Simulation summary

Formula & Symmetry & System & Functional & Remark & Result \\
\hline
amorphous Ga-Zn oxide (Ga:Zn = 2:1) & - & Ga atom (bonded to 4 O; 3.70 Å from the defect) at an O vacancy (charge +2; the missing O was bonded to 1 Ga and 2 Zn; nearest metals Ga at 1.9 Å, Zn at 2.9 Å, Ga at 2.9 Å, Zn at 3.0 Å and Zn at 3.1 Å) & r2SCAN & not checked against measurements; a learned potential made the glass; without the cell's charged background, about 0.2 eV higher per unit of positive charge; with the core hole its sign may differ & initial-state chemical shift of the Ga 1s binding energy from its mean in the defect-free film -0.10 eV; initial-state ΔBE(Ga 1s) vs. the same atom without the defect 0.24 eV \\
single tungsten adatom on a bare GaN(10$\bar{1}$0) surface & - & - & r2SCAN+rVV10 & a lower site may have been missed; the adatom is metastable, as it's lower once it enters or rearranges the surface; functionals disagree on its spin & shortest distance to an N atom at the most stable adsorption site 1.91 Å; perpendicular height over the clean surface's highest atom, in the most favorable site 1.18 Å; Bader partial charge at the energetically preferred site 1.19 e; adatom spin moment magnitude (Hirshfeld) at the preferred adsorption site 1.76 Bohr magnetons \\
CaAuCd & Pnma & after r2SCAN structural relaxation, unit cell with b < a < c & r2SCAN + Boltzmann transport with a constant relaxation time & this method missed its lab check on Hall coefficients for a constant mean free path; a component's sign depends on the scattering that is assumed & low-field Hall coefficient R$_{0}$ for H ∥ a at T = 295 K 3.89 ×10⁻¹⁰ m³/C; ordinary Hall coefficient for B ∥ b and ω$_{cτ}$ ≪ 1 at 295 K (R$_{H}$ < 0 for electrons) -2.39 ×10⁻¹⁰ m³/C; low-field ordinary Hall coeff. (295 K, B ∥ c, n-type negative) -0.171 ×10⁻¹⁰ m³/C; orientation-averaged normal Hall coefficient at 295 K (low field, negative for n-type conduction) 0.443 ×10⁻¹⁰ m³/C \\
otherwise H-terminated Si(110) & - & reaction CH3* + H* → CH4(g) (recombinative desorption) at two top atoms that surface each other across a trough (Si-CH3 and Ge-H), computational cell spanning 1.25 nm^2 & HSE06-D3(BJ)//r2SCAN+rVV10 & r2SCAN+rVV10 missed its lab check on barriers & activation barrier (from the start of the path) 2.65 eV; ΔE‡_rev (adsorbed products → TS) 0.98 eV \\
gas-phase ion-pair formation e⁻ + Rh(NMe2) → Rh⁺ + NMe2⁻ + e⁻ & - & - & CCSD(T)//ωB97X-D3(BJ) & not checked against measurements; an atom's spin-orbit lowering may be too small & thermochemical onset at 0 K 9.19 eV \\
CoCp(CO)2 adsorbed on bare Rh(111) & - & associative (non-dissociative) adsorption at 1.01 nm⁻² & r2SCAN+rVV10 & at best metastable, as a reacted form is lower in r2SCAN+rVV10 & surface deformation energy 0.29 eV; adsorbate deformation energy 2.45 eV; adsorbate-surface interaction energy relative to the deformed fragments -6.01 eV; E$_{c}$^nl contribution to E$_{ads}$ -0.84 eV \\
alpha-aluminium oxide & - & $\mathrm{C_{O}}$-$\mathrm{H_{i}}$ associate, minimum-energy configuration at every charge state & r2SCAN & not checked against measurements & V$_{rel}$ (q = -1, E$_{F}$ = VBM) 8.1 Å³; charge-state -1 relaxation volume, Fermi level pinned to the conduction band edge 0.1 Å³; dE_f/dε_∥ ((001) biaxial strain, tension positive, charge state -1, E$_{F}$ = E$_{VBM}$) -268 meV/%; strain derivative of the defect formation energy for uniaxial stress along [100] (tensile strain positive), charge state -1, E$_{F}$ at the VBM, minimum over defect orientations -99 meV/%; max. dE_f/dε over orientations (uniaxial stress ∥ [100], tensile ε > 0, q = -1, E$_{F}$ = E$_{VBM}$) -89 meV/% \\
diamond-cubic germanium & Fd$\bar{3}$m & $\mathrm{Re_{Ge}}$ defect, optimal growth conditions for doping, Re at 0 eV and Ge at 0 eV on a chemical-potential scale where the pure elements are 0 & r2SCAN with HSE06 band edges & an unsure finite-size correction; not checked against measurements & defect formation energy at the valence band maximum (q = -1) 3.05 eV; defect formation energy at the valence band maximum (q = -2) 4.06 eV; defect formation energy at the valence band maximum (q = -3) 5.22 eV; formation energy (E$_{F}$ = E$_{g}$/2) 2.67 eV \\
second transition state in the aqueous cleavage of the Zr-O bond of Zr(OH)2F-OZr(OH)3 (a cluster model of ZrO2) by H2O2 (keeping its O-O bond) & - & 3 further explicit waters, etchant at 1 mol/L, a path on which the metal first binds the new group; at this point: H transfer & B3LYP-D4/C-PCM & - & length of the Zr–O bond to the leaving group 2.147 Å; modulus of the imaginary frequency ω$_{i}$ 238 cm^-1 \\
Si–Si oxidation reaction between the HO$_{2}$⁻ anion and the SiH(SiH$_{3}$)F–SiH$_{3}$ molecular cluster model of silicon in water & - & 1 M etchant, +3 explicit H2O, multi-step oxidation & ωB97M-V/SMD//B3LYP-D4 & this method missed its lab check; no saddle was found, so a constrained structure stands in for it & ΔG$_{TS1}$ relative to the sum of the isolated reactants (Si–O bond making, T = 25 °C) 19.6 kJ/mol \\
Cl-passivated Si(001)-(2×1) with one C atom immediately below the reaction site & - & reaction SiCl2(g) + Cl* → SiCl3* (insertion in a surface bond) at a surface Si atom, 2.36 nm² simulation cell & RPBE//r2SCAN+rVV10 & not checked against measurements & ΔE$_{ads}$ before reaction (negative if bound) 0.17 eV; reaction energy from separated reactants to product -0.02 eV \\
gaseous IrF3Cl & - & name: chlorotrifluoroiridium & ωB97M-V//ωB97X-D3(BJ) & not checked against measurements & first vertical ionization energy 12.01 eV; vertical EA 4.22 eV; electron affinity E(optimized neutral) − E(optimized anion) 4.47 eV; anion VDE 4.73 eV \\